## nickel ruthenium phosphide NiRuP$_6$ (C2/m, #12)
r2SCAN results
magnetization M: 0.00 μB per atom

## Ba$_2$Sr$_2$Ca$_2$H$_7$Cl$_4$F (Pccm, #49)
r2SCAN results
shear modulus: 25 GPa
Young's modulus: 63 GPa

## LuCu3O6 (C2/m), (001) surface
r2SCAN+U+rVV10 results
surface formation energy: 0.62 J/m2

## molybdenum gallium boride Mo$_2$GaB$_2$ (Cmmm, #65), neutral Ga vacancy
r2SCAN results
vacancy-induced change in total magnetic moment: 0.00 μB

## tantalum tetratelluride (P4/mcc, #124), interstitial H
r2SCAN+rVV10 results
H–host binding energy for a single guest atom: -0.48 eV
relaxation volume of one H interstitial: 3.2 Å³
net cell magnetic moment change ΔM for one added H atom: 0.00 μB

## intermetallic Ta$_{13}$Fe$_2$ (Pnnm, #58)
r2SCAN results
average volume per atom: 17.4 Å^3/atom

## MnAlB (Cmcm), elements: metals
r2SCAN results
lowest E$_f$ (antisite pair): 1.32 eV

## cerium tantalum carbide CeTaC$_2$ (Pnma, #62), (001) surface
r2SCAN results
surface formation energy: 2.02 J/m2

## Rb$_{13}$K$_4$CuC$_{18}$O$_{18}$N$_{18}$(100) slab (C2, #5)
r2SCAN results
surface formation energy: 0.51 J/m2

## lithium indium nitride Li$_3$In$_{17}$N$_{18}$ (Cm, #8)
r2SCAN results
magnetization M: 0.00 μB per atom

## CuAl$_2$O$_3$(OH) (P2$_1$/m, #11)
r2SCAN+D4 results
ρ$_{calc}$: 4.32 g/cm³

## titanium zinc nitride Ti$_2$ZnN (C2/m, #12)
r2SCAN results
bulk modulus B: 153 GPa

## Yb$_4$SiTe$_2$(103) slab (I$\bar{4}$2d, #122)
r2SCAN results
remark: may be polar
surface formation energy: 0.70 J/m2

## ammonium squarate (C2/m, #12)
r2SCAN+rVV10 results
E$_f$: -0.58 eV per atom

## silicon carbide (Pmc2$_1$, #26), element: Cu
the filling of voids (a learned potential's choice of filling) results
moles of Cu atoms taken up per mole of host formula units: 0.050

## BaNi$_2$(AsO$_4$)$_2$ (R$\bar{3}$, #148)
r2SCAN+U+rVV10 results
E$_f$: -1.84 eV per atom